First-principles data

[DFT-PBE] rhombohedral CsIrTe2 (R-3m): ρ_calc = 7.64 g/cm3, decomposition energy (negative if stable) = 65 meV atom⁻¹, crystal binding energy relative to isolated atoms = 3.71 eV per atom